Task: estimate the r²SCAN result for ZnBaSiO$_4$ (space group No. 173).
Answer: strongest infrared line 896 cm-1, strongest infrared line's intensity 912 km/mol, total infrared intensity 4193 km/mol and highest polar longitudinal frequency 989 cm-1

Q: What does r²SCAN give for In$_2$Ba$_2$O$_5$ (space group No. 121)?
A: The strongest infrared line is 557 cm-1, the strongest infrared line's intensity is 1216 km/mol, the total infrared intensity is 5896 km/mol and the highest polar longitudinal frequency is 714 cm-1.

Q: What does r2SCAN+rVV10 and r2SCAN give for Sc$_2$CaTe$_4$ (space group No. 10)?
A: The strongest infrared line is 174 cm-1, the strongest infrared line's intensity is 827 km/mol, the total infrared intensity is 3174 km/mol and the highest polar longitudinal frequency is 265 cm-1.

Task: estimate the r²SCAN result for OsSr$_2$H$_6$ (space group No. 225).
Answer: strongest infrared line 1613 cm-1, strongest infrared line's intensity 4605 km/mol, total infrared intensity 5216 km/mol and highest polar longitudinal frequency 1667 cm-1